Computed values

Crystal & System & Method & Remark & Transition level above valence band of amorphous In3GaZn2O8 (+1/0) [eV] \\
\hline
N on O's site near the interface of amorphous HfO2 on amorphous In3GaZn2O8 & 0.5 Å into the amorphous HfO2 from interface 1, at a site bonded to 2 Hf + 1 In + 1 Zn & r²SCAN & one site in one model; a metastable level in HSE06; includes a wider rearrangement of the stack; the same calculation in HSE06 missed its lab check & 0.60 \\